{"formula": "FeBa₂O₃I", "sg": "P4/nmm, No. 129", "case": "scheme: MBD-FI, parts: layers", "xc": "HSE06 without dispersion (on r2SCAN+rVV10's structures)", "HSE06 interlayer binding energy without van der Waals correction [meV/Å²]": -1.6}
{"formula": "NiHN₃O₉", "sg": "Pc, No. 7", "case": "scheme: MBD-FI, parts: layers", "xc": "HSE06 without dispersion (on r2SCAN+U+rVV10's structures)", "HSE06 interlayer binding energy without van der Waals correction [meV/Å²]": -3.0}